Computed values

[SevenNet-0 (machine-learned potential)] W₃Ta₂C₅ (P-6m2): energy of formation = -0.12 eV per atom
[SevenNet-l3i5 (machine-learned potential)] Ni₈AgAu (P2/m): energy of formation = 0.16 eV per atom